Calculated properties

With HSE06 hybrid DFT, we obtain for an interstitial fluorine atom in C-type lanthanum sesquioxide (remark: a lower state may be missing; this method missed its lab check) a lowest charge state that is stable of -1 e.
Calculations on an interstitial cobalt atom in zircon-type hafnium(IV) silicate with DD-RSH-CAM (remark: a lower state may be missing; this method missed its lab check) yield a lowest charge state that is stable of -3 e.
Calculations on gold on the antimony site in orthorhombic diantimony triselenide (Wyckoff position 4c, coordinated by 6 Se at an average distance of 2.95 Å) with DD-RSH-CAM yield a lowest charge state that is stable of -2 e.
With r²SCAN with HSE06 band edges, we obtain for an interstitial silicon atom in normal spinel magnesium aluminium oxide (remark: a lower state may be missing) a lowest charge state that is stable of -2 e.